With ωB97M-V//ωB97X-D3(BJ), we obtain for the gas-phase dissociative ionization e⁻ + Ir(PMe3) → Ir + PMe3⁺ + 2 e⁻ (remark: not checked against measurements; unsure, as CCSD(T) disagrees; includes a large, rough spin-orbit shift) a thermochemical threshold energy at 0 K of 10.33 eV.

Calculations on the gas-phase dissociative ionization e⁻ + BF3(SMe2) → BF3 + Me2S⁺ + 2 e⁻ with ωB97M-V//ωB97X-D3(BJ) (remark: not checked against measurements) yield a thermochemical threshold energy at 0 K of 8.98 eV.

Calculations on the gas-phase dissociative electron attachment e⁻ + Ir(hfac)(CO) → Ir(CO)⁻ + hfac (hfac: hexafluoroacetylacetonato) with PBE0-D3(BJ)//ωB97X-D3(BJ) (remark: not checked against measurements) yield a thermochemical threshold energy at 0 K of 2.56 eV.

With r2SCAN-D4//ωB97X-D3(BJ), we obtain for the gas-phase dissociative electron attachment e⁻ + SnCpCl3 → SnCl3⁻ + Cp (remark: not checked against measurements) a thermochemical threshold energy at 0 K of -1.99 eV.

Calculations on the electron-induced cleavage of a free In(NH2)3 molecule into neutral In(NH2)2, the NH2⁺ fragment ion and 2 outgoing electrons with r2SCAN-D4//ωB97X-D3(BJ) (remark: not checked against measurements) yield a thermochemical threshold energy at 0 K of 13.83 eV.

With PBE0-D3(BJ)//ωB97X-D3(BJ), we obtain for the gas-phase ion-pair process e⁻ + Rh(OAc)2 → Rh(OAc)⁺ + OAc⁻ + e⁻ (remark: not checked against measurements) a thermochemical threshold energy at 0 K of 8.73 eV.

Calculations on the gas-phase dissociative ionization e⁻ + InMe(NH2)2 → In(NH2)2 + CH3⁺ + 2 e⁻ with ωB97M-V//ωB97X-D3(BJ) (remark: not checked against measurements) yield a thermochemical threshold energy at 0 K of 12.52 eV.

Calculations on the gas-phase ion-pair formation e⁻ + SrF → Sr⁺ + F⁻ + e⁻ with ωB97M-V//ωB97X-D3(BJ) (remark: not checked against measurements) yield a thermochemical threshold energy at 0 K of 7.82 eV.

Calculations on the gas-phase dissociative electron attachment e⁻ + ZrO(OH)2 → Zr(OH)2⁻ + O with ωB97M-V//ωB97X-D3(BJ) (remark: not checked against measurements) yield a thermochemical threshold energy at 0 K of 6.86 eV.

Calculations on the gas-phase dissociative electron attachment e⁻ + LaHEt2 → LaHEt⁻ (rearranged) + C2H5 with CCSD(T)//ωB97X-D3(BJ) (remark: not checked against measurements; spin-contaminated) yield a thermochemical threshold energy at 0 K of 1.85 eV.

Calculations on the gas-phase dissociative ionization e⁻ + Ga(allyl)Me → Ga(allyl)⁺ + CH3 + 2 e⁻ with B2GP-PLYP-D3(BJ)//ωB97X-D3(BJ) (remark: not checked against measurements) yield a thermochemical threshold energy at 0 K of 8.40 eV.

With B2GP-PLYP-D3(BJ)//ωB97X-D3(BJ), we obtain for the gas-phase dissociative electron attachment e⁻ + SiCl2(PMe3) → SiCl(PMe3) + Cl⁻ (remark: not checked against measurements) a thermochemical threshold energy at 0 K of 0.68 eV.

With r2SCAN-D4//ωB97X-D3(BJ), we obtain for the gas-phase dissociative electron attachment e⁻ + MoCl4(PMe3)2 → MoCl3(PMe3)2 + Cl⁻ (remark: not checked against measurements) a thermochemical threshold energy at 0 K of -0.22 eV.

With r2SCAN-D4//ωB97X-D3(BJ), we obtain for dissociative electron attachment to gas-phase GaH yielding H⁻ and Ga (remark: not checked against measurements) a thermochemical threshold energy at 0 K of 2.06 eV.

With ωB97M-V//ωB97X-D3(BJ), we obtain for the gas-phase electron-impact dissociative ionization RhO(OH) + e⁻ → O⁺ + Rh(OH) + 2e⁻ (remark: not checked against measurements) a thermochemical threshold energy at 0 K of 17.65 eV.

Calculations on the gas-phase dissociative electron attachment e⁻ + SnCl4(NMe3) → SnCl3(NMe3)⁻ (as loosely held pieces) + Cl with ωB97M-V//ωB97X-D3(BJ) (remark: not checked against measurements) yield a thermochemical threshold energy at 0 K of 0.04 eV.